Task: estimate the r2SCAN+rVV10//rev-vdW-DF2 result for the reaction RhCl(CO)2* → RhCl(CO)* + CO* on Rh(100) (remark: the same calculation in rev-vdW-DF2 missed its lab check; it probably has a faster way to split).
Answer: reaction barrier measured from the adsorbed reactant 0.04 eV and transition-state energy relative to the gas-phase reactant -4.52 eV